First-principles data

amorphous In-Ga-Zn-O (In:Ga:Zn = 1:3:2), Zn atom (bonded to 4 O at 1.90 to 2.00 Å), defect-free, melt-quenched sample 3
functional: DFT (r2SCAN)
remark: such values missed their lab check; a learned potential made the glass
quadrupole coupling C_Q of ⁶⁷Zn: 18.7 MHz
field-gradient asymmetry η: 0.68

one N atom replacing one O atom in amorphous Ga-Zn oxide (Ga:Zn atomic ratio 1:2), at an O site with original bond lengths of 1.86 and 1.87 Å (Ga–O) and 2.00 Å (Zn–O)
functional: DD-PBE0
remark: a learned potential made the glass; not checked against measurements, and a related check on crystals missed; a single hole may be bound too weakly; one site in one model
effective correlation energy U: -0.08 eV

OH-terminated amorphous SiO2 (4.1 OH nm⁻²), O atom (in O2S; bonded to S) of reacted SO2 (inserted into a surface Si-O bond), adsorbed at an areal density of 0.69/nm²
functional: r2SCAN ΔSCF on r2SCAN+rVV10 geometries
remark: not checked against measurements; one small patch, and a learned potential made the glass; the surface is metastable, as it has a lower form; other products may be lower
core-level O 1s binding-energy shift (relative to O bonded to S in gaseous SO2): -1.68 eV
initial-state part of the O 1s shift (relative to O bonded to S in gaseous SO2): -0.57 eV
final-state (screening) part of the O 1s shift (relative to O bonded to S in gaseous SO2): -1.11 eV

diamond-cubic germanium, arsenic in an interstitial position (As_i), q = -1, without phonon-carrier scattering
functional: PBEsol (partly with r2SCAN force constants) + T-matrix and Boltzmann transport
remark: the same calculation in r2SCAN missed its lab check on dopants that give free carriers; from a small supercell, whose images affect the defect strongly; the host's gap nearly or wholly closes in this functional
lattice thermal conductivity at 300 K (1e17 defects/cm³): 49.8 W/(m K)
lattice thermal conductivity at 300 K (1e18 defects/cm³): 48.6 W/(m K)
lattice thermal conductivity at 300 K (1e19 defects/cm³): 41.3 W/(m K)
lattice thermal conductivity at 300 K (1e20 defects/cm³): 23.9 W/(m K)
lattice thermal conductivity at 300 K (1e21 defects/cm³): 8.81 W/(m K)

bare W(110), reaction [C5H7O2]* + MoF6 → F* + [C5H7O2]MoF5* at a full inhibitor layer of acetylacetone (enol) (bound by Hacac → C5H7O2* + ½ H2; 2.7 per nm²), 1.48 nm² cell, gas at 10 Pa
functional: transition-state theory on r2SCAN+rVV10
remark: not checked against measurements; each molecule is taken to wait as the bound ion; from a constrained structure, not a true saddle; its electronic state is in doubt; the adsorbed precursor is ionized, so this holds only at about one per cell; with estimated vibrations
log10 of the prefactor of the reaction from the adsorbed state in s⁻¹ (400 °C): 12.0
log10 of the rate constant of the reaction from the adsorbed state in s⁻¹ (400 °C): 5.0

the gas-phase dissociative electron attachment e⁻ + n-C3F7OCF=CF2 → n-C3F7⁻ + CF2CFO, parent molecule: perfluoro(propyl vinyl ether)
functional: ωB97M-V//ωB97X-D3(BJ)
remark: not checked against measurements
thermochemical threshold energy at 0 K: 0.13 eV

BaNiSn3 in I4mm, r2SCAN structure
functional: PBEsol + Boltzmann transport with a constant mean free path
remark: the same calculation in r2SCAN missed its lab check
apparent carrier density from the size of the mean Hall coefficient at 295 K: 3.23 ×10²² cm⁻³
Hall mobility at 295 K per nm of mean free path: 0.992 cm²/(V s)

diamond cubic silicon in Fd-3m, chlorine–selenium defect pair (Cl_i–Se_Si), charge +1, Cs symmetry, atom: the defect's Cl, with 1 Si as neighbours
functional: DFT (r2SCAN)
single-atom (Einstein) wavenumber (stiffest axis, with all other atoms held): 436 cm-1
single-atom (Einstein) wavenumber (middle axis, with all other atoms held): 103 cm-1
single-atom (Einstein) wavenumber (softest axis, with all other atoms held): 63 cm-1

β-Si3N4(0001) (6.0 NH2/nm², 6.0 NH/nm²), Zn atom (bonded to 2 C, and to N of the surface) of intact adsorbed ZnMe2, adsorbed at an areal density of 0.67/nm²
functional: PBEsol ΔSCF on r2SCAN+rVV10 geometries
remark: its lab check passed, but had no case like this; its calibration, in a metal, may not carry over
core-level Zn 2p3/2 binding energy (from the vacuum level of the adsorbate-free surface, calibrated to one measured line): 1025.42 eV

*HCHO → *HCO + *H on the Al/Ir-terminated IrAl(110) facet
functional: RPBE//rev-vdW-DF2
remark: not checked against measurements
reaction energy (each species adsorbed separately): -0.69 eV

gas-phase dissociative electron attachment e⁻ + Zr(NMe2)4 → Zr(NMe2)3 + NMe2⁻
functional: B2GP-PLYP-D3(BJ)//ωB97X-D3(BJ)
remark: not checked against measurements
thermochemical threshold energy at 0 K: 3.41 eV

P at the (11-22)[1-100] symmetric tilt grain boundary in hcp Ru, one solute atom per 0.95 nm²
functional: DFT-PBEsol
remark: the same calculation in r2SCAN missed its lab check
segregation energy from a substitutional site in bulk Ru (negative if bound) (most stable site): -0.63 eV

interstitial molecular N2 in amorphous gallium zinc oxide (Ga:Zn = 1:5), relative to N2 in the gas phase, Fermi level at the CBM, averaged over positions next to voids
functional: DFT (r2SCAN)
remark: a learned potential made the glass; not checked against measurements; without dispersion
formation energy (charge 0): 0.71 eV

3C-SiC:Bi (F-43m, [Bi] = 1.8×10²¹ cm⁻³, 3.7% of C sites), neutral dopants in a periodic supercell, undoped r2SCAN lattice parameters, without SOC
functional: HSE06 on r2SCAN geometries
remark: not checked against measurements; the valence band edge is ill-defined
mean energy of the Bi p level in the valence band (above the valence band edge): -0.75 eV
bottom of the Bi p level in the valence band (above the valence band edge): -0.82 eV
top of the Bi p level in the valence band (above the valence band edge): -0.70 eV
filling of the Bi p level in the valence band: 100 %
share on Bi of the Bi p level in the valence band: 40 %

Ge-Ge bond oxidation by aqueous H2O2 in wet etching of germanium (modeled as a GeH(GeH3)(OH)-GeH3 cluster), reactants plus 3 explicit H2O, etchant conc. 1 M, multistep oxidative route
functional: ωB97M-V/C-PCM//B3LYP-D4
remark: this method missed its lab check; the change with temperature is unreliable; ωB97M-V's barriers for Ge and SiGe are far above those from measured etch rates
log10 of the Eyring rate per bond in s⁻¹ (80 °C, 1 mol/L of etchant): -11.3

isolated neutral Mn–Co atom pair, ΔE = E_pair − ΣE_atom, lowest electronic state identified
functional: scalar-relativistic MP2
remark: not checked against measurements; less sure, as one determinant describes the pair poorly
interaction energy (1.8 Å apart): 1.996 eV

clean Cu(111), reaction [C4H9S]* + Ru(tmm)(CO)3 → [C4H9S]Ru(tmm)(CO)2* + CO (Ru(tmm)(CO)3 = tricarbonyl(trimethylenemethane)ruthenium) at a full inhibitor layer of butanethiol (bound by BuSH → C4H9S* + ½ H2; 6.1 per nm²), less one molecule per cell,, 1.48 nm² supercell, gas pressure 10 Pa
functional: transition-state theory on r2SCAN+rVV10
remark: not checked against measurements; with estimated vibrations
Arrhenius activation energy of desorption of the gaseous product (250 °C): 0.61 eV
log10 of the prefactor of desorption of the gaseous product in s⁻¹ (250 °C): 14.0
log10 of the rate constant of desorption of the gaseous product in s⁻¹ (250 °C): 8.2

OH-terminated amorphous HfO2 (6.7 OH nm⁻²), C atom (bonded to H, C and N; 0.5 Å below the adsorbate-free surface's top heavy atom) of intact adsorbed imidazole, adsorbed at an areal density of 0.84/nm²
functional: HSE06 ΔSCF on r2SCAN+rVV10 geometries
remark: not checked against measurements; one small patch, and a learned potential made the glass
core-level C 1s binding-energy shift (relative to C bonded to H, C and N in gaseous imidazole, 1.37 and 1.37 Å from its heavy neighbours): -0.72 eV

gas-phase ion-pair formation e⁻ + P(tBu) → P⁻ + tBu⁺ + e⁻
functional: PBE0-D3(BJ)//ωB97X-D3(BJ)
remark: not checked against measurements
thermochemical threshold energy at 0 K: 8.37 eV

electron-induced dipolar dissociation of gaseous AcOH into CH3CO⁺ and OH⁻, parent molecule: acetic acid
functional: CCSD(T)//ωB97X-D3(BJ)
remark: not checked against measurements
thermochemical threshold energy at 0 K: 9.78 eV

the reaction CH2NCH* → CH2NC* + H* on Si-terminated IrSi(011) (axes b < a < c)
functional: RPBE//rev-vdW-DF2
remark: not checked against measurements
reaction energy (each species adsorbed separately): 0.02 eV

isolated neutral Ti–In atom pair, lowest electronic state found, head-on collision, vs. center-of-mass energy
functional: scalar-relativistic CCSD(T)
remark: not checked against measurements
distance of closest approach (at 1 eV): 2.170 Å
distance of closest approach (at 3 eV): 1.986 Å
distance of closest approach (at 10 eV): 1.706 Å
distance of closest approach (at 30 eV): 1.415 Å
distance of closest approach (at 100 eV): 1.103 Å
distance of closest approach (at 300 eV): 0.837 Å

aqueous-phase Si–C bond cleavage by H2O in a Si(OH)2F-CH3 cluster model of low-k organosilicate glass, extra explicit H2O: 3, medium: pure water, mechanism: direct with no adduct
functional: ωB97M-V/SMD//B3LYP-D4
remark: this method missed its lab check
electronic energy of the reactant complex relative to the separated reactants: -37.9 kJ/mol
electronic energy of the transition state relative to the separated reactants (Si-O forms, Si-C breaks and 3 H transfers): 131.1 kJ/mol
electronic energy of the product complex relative to the separated reactants: -116.7 kJ/mol

OH-terminated amorphous Al2O3 (7.2 OH nm⁻²), Cl atom (bonded to Hf; accepting an H bond from O; Cl-Hf 2.47 Å; one of 2 alike) of intact adsorbed HfCl4, adsorbed at an areal density of 0.90/nm²
functional: HSE06 ΔSCF on r2SCAN+rVV10 geometries
remark: not checked against measurements; one small patch, and a learned potential made the glass; the surface is metastable, as it has a lower form; a bond of the surface opens
core-level Cl 2p3/2 binding-energy shift (relative to Cl bonded to Hf in gaseous HfCl4): -3.26 eV

CH3C(CH3)NH/Mo(321) adsorption system
functional: r2SCAN+rVV10//rev-vdW-DF2
remark: the same calculation in rev-vdW-DF2 missed its lab check on binding energies
harmonic free energy of adsorption at 10 Pa (200 °C): -1.26 eV
harmonic free energy of adsorption at 10 Pa (300 °C): -0.99 eV
harmonic free energy of adsorption at 10 Pa (400 °C): -0.72 eV

reaction Al(EtCp)Cl2* → AlCl2* + (EtCp)* on Al/Co-terminated CoAl(110)
functional: harmonic transition-state theory on optB88-vdW//rev-vdW-DF2
remark: the same calculation in rev-vdW-DF2 missed its lab check on barriers; the program warned about an electronic state
log10 of the forward rate constant in s⁻¹ (200 °C): 7.6
log10 of the forward rate constant in s⁻¹ (300 °C): 8.6
log10 of the forward rate constant in s⁻¹ (400 °C): 9.4
log10 of the backward rate constant in s⁻¹ (300 °C, per site at unit coverages): 9.0
log10 of the reaction probability per collision from the gas (300 °C): 0.0

cubic ordered In0.75Al0.25As in P-43m, chlorine in an interstitial position (Cl_i), ordered structure, atoms exchanged with the bulk elements
functional: r2SCAN+rVV10 with HSE06 band edges
remark: a lower state may be missing; not checked against measurements
formation energy with Fermi level in mid gap: 0.42 eV
most stable charge with Fermi level in mid gap: 1 e

loss of F⁺ from gas-phase IrF3(NH2)⁺ leaving neutral IrF2(NH2)
functional: ωB97M-V//ωB97X-D3(BJ)
remark: not checked against measurements; a ground state's spin is unsure; spin-contaminated
dissociation energy at 0 K: 10.66 eV

isolated neutral Sc–I atom pair, lowest unrestricted SCF solution located
functional: scalar-relativistic r2SCAN
expectation value of S² (0.6 Å apart): 0.00
expectation value of S² (0.7 Å apart): 0.00
expectation value of S² (0.8 Å apart): 0.00
expectation value of S² (0.9 Å apart): 0.00
expectation value of S² (1 Å apart): 0.00
expectation value of S² (1.1 Å apart): 6.01

ring ligand loss from adsorbed Ta(cyclo[CCHCHCHCH]) to give Ta* and cyclo[CCHCHCHCH]* on the Al termination of Al3Ta(110)
functional: rev-vdW-DF2
remark: this method puts whole depositions too far uphill
reaction energy (each species adsorbed separately): 2.19 eV

reaction Ti(N(CH3)2)2(NH2)* → Ti(N(CH3)2)2* + NH2* on N/Ti-terminated TiN(100)
functional: optB88-vdW//rev-vdW-DF2
remark: the same calculation in rev-vdW-DF2 missed its lab check
activation barrier from the adsorbed reactant: 1.38 eV

amorphous In-Ga oxide (In:Ga = 3:1), O atom (bonded to 3 In and 1 Ga; 3.37 Å from the defect) at interstitial H (charge -1; as H on metal; nearest metals In at 1.8 Å, In at 2.0 Å, Ga at 2.8 Å, In at 3.0 Å and Ga at 3.7 Å)
functional: DFT (r2SCAN)
remark: such values missed their lab check; a learned potential made the glass; usually not the lowest form at this charge
quadrupole coupling C_Q of ¹⁷O: 2.53 MHz
field-gradient asymmetry η: 0.56